{"compound": "amorphous Ga-Zn oxide (Ga:Zn = 2:1)", "system": "Ga atom (bonded to 5 O; 3.61 Å from the defect) at an O vacancy (charge 0; the missing O was bonded to 3 Ga; nearest metals Ga at 1.4 Å, Ga at 1.5 Å, Ga at 2.8 Å, Ga at 3.4 Å and Ga at 3.6 Å)", "method": "r2SCAN", "remark": "not checked against measurements; a learned potential made the glass; includes a lasting rearrangement of the glass; with the core hole its sign may differ", "Ga 1s XPS binding energy shift (initial-state approximation) referenced to the mean of all Ga sites in the defect-free film [eV]": -0.31, "Ga 1s binding energy shift without final-state effects, relative to the same atom in the absence of the defect [eV]": 0.07}